Simulation summary

formula & symmetry & functional & remark & result \\
\hline
tetragonal HfSrN$_2$ & #129 & r²SCAN & - & E$_f$ -1.6 eV atom⁻¹ \\
orthorhombic CrSc$_5$ & #65 & r²SCAN & not the ground state; without LO-TO splitting & highest Γ-point phonon frequency 245 1/cm \\
LuHf2NbO8 & I-4 & r²SCAN & - & conduction-band effective mass 2.16 m_e \\
Sr2PdAl2Ga & P-6m2 & GGA-PBEsol & - & density 4.459 g/cm^3; average distance from each atom to its closest neighbor 2.797 angstrom; a-axis lattice constant 4.338 angstrom; cell parameter along the c axis 9.263 angstrom; average distance d$_{avg}$ from Ga to the 3 nearest atoms 2.505 angstrom; average distance d$_{avg}$ from Al to the 3 nearest atoms 2.505 angstrom \\